At the r²SCAN level, smithsonite (ZnCO3) in R-3c (-3% biaxial strain in the (11-20) plane) shows a lattice constant a of 4.576 Å, a lattice constant c of 14.51 Å, a density of 4.625 g/cm³, a mean distance to the nearest neighbour of 1.431 Å, a shortest distance from C to its first shell of neighbours of 1.281 Å and a longest distance from C to its first shell of neighbours of 1.282 Å. Experimentally, unstrained ZnCO3 (calcite type (smithsonite), R-3c) has a = 4.653, c = 15.025 Å (299 K, X-ray diffraction). Experimentally, unstrained ZnCO3 (smithsonite, R-3c) has a density of 4.35 g/cm³.
According to r²SCAN, LaO2 in Immm has a lattice constant a of 3.734 Å, a lattice constant b of 4.409 Å, a lattice constant c of 11.99 Å, a density of 5.750 g/cm³ and a mean distance to the nearest neighbour of 2.079 Å.
According to r2SCAN+D3(BJ), GeSc2Se6Si in No. 146 has a lattice constant a of 6.525 Å, a lattice constant c of 19.92 Å, a density of 4.508 g/cm³, a mean distance to the nearest neighbour of 2.395 Å, a shortest distance from Sc to its first shell of neighbours of 2.721 Å and a longest distance from Sc to its first shell of neighbours of 2.760 Å.
At the r2SCAN+rVV10 level, GeBi2SeTe3 in R3m (+2.4% biaxial strain in the (11-20) plane) shows a lattice constant a of 4.329 Å, a lattice constant c of 42.60 Å, a density of 6.990 g/cm³, a mean distance to the nearest neighbour of 2.958 Å, a shortest distance from Ge to its first shell of neighbours of 2.824 Å and a longest distance from Ge to its first shell of neighbours of 3.309 Å.